| Formula | System | Functional | Result |
|---|---|---|---|
| intermediate in the aqueous oxidation of the Si-H bond of Si(GeH3)2(OH)-H (a cluster model of SiGe) by H2O2 | 3 further explicit waters, etchant at 1 mol/L, multistep oxidation; at this point: adduct | B3LYP-D4/C-PCM | Si–H distance to the leaving group 1.539 Å |
| second intermediate in the aqueous cleavage of the Si-H bond of Si(GeH3)F2-H (a cluster model of SiGe) by OH⁻ | 3 further explicit waters, etchant at 1 mol/L, associative path; at this point: with the bond broken and a new group on the center | B3LYP-D4/C-PCM | Si–H distance to the leaving group 4.661 Å; interatomic distance between Si and O in the new bond 1.611 Å; entering group–reaction centre–leaving group bond angle 56 degrees |
| first transition state in the aqueous cleavage of the Si-H bond of Si(GeH3)3-H (a cluster model of SiGe) by water | 3 further explicit waters, in pure water, associative path; at this point: Si-O forms and 2 H transfers | B3LYP-D4/C-PCM | Si–H distance to the leaving group 1.492 Å; absolute value of the imaginary frequency 441 1/cm; d(Si–O) of the forming bond 1.868 Å; angle of the bond being formed to the leaving-group bond 91 degrees |
| the intermediate in the aqueous oxidation of the Si-H bond of Si(SiH3)(SnH3)(OH)-H (a cluster model of SiGeSn) by peracetic acid | 3 further explicit waters, etchant at 1 mol/L, multistep oxidation; at this point: adduct | B3LYP-D4/C-PCM | Si–H distance to the leaving group 1.483 Å |
| first intermediate in the aqueous cleavage of the Si-H bond of Si(NH2)3-H (a cluster model of hydrogen-rich nitride or polysilazane) by water | 3 further explicit waters, in pure water, associative path; at this point: adduct | B3LYP-D4/C-PCM | Si–H distance to the leaving group 1.489 Å; interatomic distance between Si and O in the new bond 1.751 Å; entering group–reaction centre–leaving group bond angle 97 degrees |
| second transition state in the aqueous cleavage of the Si-H bond of Si(OSiH3)(SiH3)(OH)-H (a cluster model of silicon with oxygen) by water | 3 further explicit waters, in pure water, associative path; at this point: Si-H breaks and H transfer | B3LYP-D4/C-PCM | Si–H distance to the leaving group 1.737 Å; absolute value of the imaginary frequency 954 1/cm |
| reactant complex of the gas-phase ligand exchange SiH(N(CH3)2)3 + Al(CH3)3 → Si(CH3)(N(CH3)2)3 + AlH(CH3)2 | multiplicity = 1 | ωB97X-D3(BJ) | length of the Si–H bond that is cleaved in the reaction 1.48 Å; silicon-hydrogen bond order from Mayer analysis for the bond that the reaction breaks 1.00; length of the Al–C bond that is cleaved in the reaction 1.98 Å; aluminum-carbon bond order from Mayer analysis for the bond that the reaction breaks 1.02; r(Si–C) for the bond made in the reaction 3.33 Å; Mayer bond order of the new Si–C bond made by the reaction 0.07 |
| abstraction reaction SiHCl3 + NH2 → SiCl3 + NH3 in the gas phase | - | ωB97X-D3(BJ) | reacting Si-H bond length in reactant 1 1.47 Å; Si-H Mayer BO (reacting bond, reactant 1) 0.94; Hirshfeld atomic charge on silicon in reactant 1 0.35 e |
| gaseous SiH3(OH) | - | PBE0-D3(BJ) | central-atom-to-ligand Si-H distance 1.479 Å; central-atom-to-ligand Si-O distance 1.649 Å; IAO atomic charge at the Si centre 0.92 e; Bader partial charge on the Si centre 2.87 e |
| gas-phase oxidative addition Rh(hfac)(CO)2 + SiH4 → RhH(SiH3)(hfac)(CO)2 | hfac: hexafluoroacetylacetonate | ωB97X-D3(BJ) | r(Si···H) in the product (cleaved bond) 2.62 Å; MBO of the broken Si–H bond in the product 0.04; length of the newly formed Rh–Si bond in the product 2.33 Å; BO_Mayer(Rh–Si) of the new bond in the product 0.92; length of the newly formed Rh–H bond in the product 1.54 Å; BO_Mayer(Rh–H) of the new bond in the product 0.89 |
| intermediate in the aqueous cleavage of the Si-H bond of SiH(SiH3)2-H (a cluster model of silicon) by HF | 3 further explicit waters, etchant at 1 mol/L, associative path; at this point: adduct | B3LYP-D4/C-PCM | Si–H distance to the leaving group 1.491 Å; interatomic distance between Si and F in the new bond 1.945 Å; entering group–reaction centre–leaving group bond angle 86 degrees |
| first-order saddle point along the gas-phase silylation pathway from AlH(CH3)2 + Si2H6 to Al(SiH3)(CH3)2 + SiH4 | singlet reaction channel | ωB97X-D3(BJ) | bond-forming Si···H distance 1.68 Å; MBO of the forming Si–H bond 0.45 |
| third transition state in the aqueous oxidation of the Si-H bond of Si(NH2)3-H (a cluster model of hydrogen-rich nitride or polysilazane) by H2O2 | 3 further explicit waters, etchant at 1 mol/L, multistep oxidation; at this point: Si-O forms | B3LYP-D4/C-PCM | Si–H distance to the leaving group 1.504 Å; absolute value of the imaginary frequency 81 1/cm; d(Si–O) of the forming bond 2.338 Å; angle of the bond being formed to the leaving-group bond 89 degrees |
| transition state of the gas-phase oxidative addition Ir(acac)(cod) + SiH4 → IrH(SiH3)(acac)(cod) | singlet path; acac: acetylacetonate, cod: 1,5-cyclooctadiene | ωB97X-D3(BJ) | r(Si–H) for the bond being broken 1.54 Å; Mayer bond order (MBO) of the Si–H bond being broken 0.77; bond-forming Ir···Si distance 2.90 Å; MBO of the forming Ir–Si bond 0.20; bond-forming Ir···H distance 1.86 Å; MBO of the forming Ir–H bond 0.19 |
| first transition state in the aqueous cleavage of the Si-H bond of SiH2(GeH3)-H (a cluster model of SiGe) by OH⁻ | 3 further explicit waters, etchant at 1 mol/L, associative path; at this point: Si-O forms | B3LYP-D4/C-PCM | Si–H distance to the leaving group 1.481 Å; absolute value of the imaginary frequency 102 1/cm; d(Si–O) of the forming bond 2.439 Å; angle of the bond being formed to the leaving-group bond 76 degrees |
| second transition state in the aqueous cleavage of the Si-H bond of Si(SiH3)F2-H (a cluster model of silicon) by water | 3 further explicit waters, in pure water, associative path; at this point: Si-H breaks and H transfer | B3LYP-D4/C-PCM | Si–H distance to the leaving group 1.749 Å; absolute value of the imaginary frequency 681 1/cm |
| gaseous SiH3(nBu) | name: butylsilane | ωB97X-D3(BJ) | Si–H distance (center to ligand) 1.489 Å; Si–C distance (center to ligand) 1.873 Å; smallest angle subtended at silicon by its carbon and hydrogen neighbours 110 degrees; largest carbon–silicon–hydrogen bond angle 111 degrees; angle between two Si–H bonds 108 degrees |
| gas-phase reaction of RhCl(PF3)2 with SiH2Cl2 giving the oxidative-addition product RhH(SiHCl2)Cl(PF3)2 | - | ωB97X-D3(BJ) | r(Si···H) in the product (cleaved bond) 2.05 Å; MBO of the broken Si–H bond in the product 0.21; length of the newly formed Rh–Si bond in the product 2.26 Å; BO_Mayer(Rh–Si) of the new bond in the product 0.99; length of the newly formed Rh–H bond in the product 1.56 Å; BO_Mayer(Rh–H) of the new bond in the product 0.73 |
| first transition state in the aqueous cleavage of the Si-H bond of Si(OSiH3)3-H (a cluster model of silicon's native oxide) by water (helped by ethylenediamine) | 3 further explicit waters, etchant at 1 mol/L, associative path; at this point: Si-O forms and H transfer | B3LYP-D4/C-PCM | Si–H distance to the leaving group 1.477 Å; absolute value of the imaginary frequency 663 1/cm; d(Si–O) of the forming bond 1.959 Å; angle of the bond being formed to the leaving-group bond 83 degrees |
| intermediate in the aqueous cleavage of the Si-H bond of SiH(SiH3)2-H (a cluster model of silicon) by water (helped by ethylenediamine) | 3 further explicit waters, etchant at 1 mol/L, associative path; at this point: adduct | B3LYP-D4/C-PCM | Si–H distance to the leaving group 1.497 Å; interatomic distance between Si and O in the new bond 1.906 Å; entering group–reaction centre–leaving group bond angle 85 degrees |
| transition state of the gas-phase oxidative addition MoCp2 + SiH4 → MoH(SiH3)Cp2 | along the triplet reaction path | ωB97X-D3(BJ) | r(Si–H) for the bond being broken 1.61 Å; Mayer bond order (MBO) of the Si–H bond being broken 0.61; bond-forming Mo···Si distance 2.69 Å; MBO of the forming Mo–Si bond 0.49; bond-forming Mo···H distance 1.98 Å; MBO of the forming Mo–H bond 0.32 |
| intermediate in the aqueous cleavage of the Si-H bond of Si(SiH3)2(OH)-H (a cluster model of silicon) by HF2⁻ | 3 further explicit waters, etchant at 1 mol/L, associative path; at this point: adduct | B3LYP-D4/C-PCM | Si–H distance to the leaving group 1.485 Å; interatomic distance between Si and F in the new bond 1.897 Å; entering group–reaction centre–leaving group bond angle 86 degrees |
| transition state for gas-phase ligand exchange between SiH2I2 and Al(CH3)3 to give SiHI2CH3 and AlH(CH3)2 | singlet reaction channel | ωB97X-D3(BJ) | r(Si–H) for the bond being broken 1.57 Å; Mayer bond order (MBO) of the Si–H bond being broken 0.55; r(Al–C) for the bond being broken 2.08 Å; Mayer bond order (MBO) of the Al–C bond being broken 0.61; bond-forming Si···C distance 2.22 Å; MBO of the forming Si–C bond 0.59 |
| intermediate in the aqueous cleavage of the Si-H bond of SiH(GeH3)2-H (a cluster model of SiGe) by HF2⁻ | 3 further explicit waters, etchant at 1 mol/L, associative path; at this point: adduct | B3LYP-D4/C-PCM | Si–H distance to the leaving group 1.486 Å; interatomic distance between Si and F in the new bond 1.984 Å; entering group–reaction centre–leaving group bond angle 85 degrees |